First-principles data

| formula | system | theory | remark | result |
|---|---|---|---|---|
| N interstitial defect near the interface between SiO₂ and the underlying Si₃N₄ | 1.2 Å into the amorphous SiO2 from interface 1, bonded to 1 N at charge +3, bonded to 3 Si at charge -3 | r2SCAN | one site in one model; its rebonding leaves an atom further out short of a bond; the defect moves or rebonds away from this site; not converged with the cell's size; its depth differs with its charge; the same calculation in HSE06 missed its lab check | effective correlation energy U (negative for negative-U behavior), charge state +1 0.26 eV |
| Ga vacancy point defect near the junction of GaN(0001) and Al₀.₅Ga₀.₅N lattice-coherent with it in the plane | 3.5 Å into the Al0.5Ga0.5N from interface 2, the N face, (000-1), of GaN against Al0.5Ga0.5N, at a site bonded to 4 N | HSE06 | one site in one model; this method missed its lab check | effective correlation energy U (negative for negative-U behavior), charge state -1 0.43 eV; effective correlation energy U (negative for negative-U behavior), charge state -2 0.36 eV |
| a Ga vacancy near the interface of Si3N4 on the polar faces of Al0.25Ga0.75N | 5.8 Å into the Al0.25Ga0.75N from interface 1, the metal face, (0001), of Al0.25Ga0.75N against Si3N4, at a site bonded to 4 N | r2SCAN | one site in one model; the defect moves or rebonds away from this site; the same calculation in HSE06 missed its lab check | effective correlation energy U (negative for negative-U behavior), charge state +2 -0.15 eV; effective correlation energy U (negative for negative-U behavior), charge state +1 -0.36 eV; effective correlation energy U (negative for negative-U behavior), charge state 0 1.04 eV |
| near-interface Ge vacancy in SiO₂/Si₀.₅Ge₀.₅(001) (Si₀.₅Ge₀.₅ pseudomorphic to Si) | 2.0 Å into the Si0.5Ge0.5 from interface 2, at a site bonded to 1 Ge + 3 Si | r2SCAN | one site in one model; a nearby site is lower; a lower state of another sort isn't counted; the defect moves or rebonds away from this site; includes a wider rearrangement of the stack; not converged with the cell's size; the same calculation in HSE06 missed its lab check | effective correlation energy U (negative for negative-U behavior), charge state -1 -0.10 eV |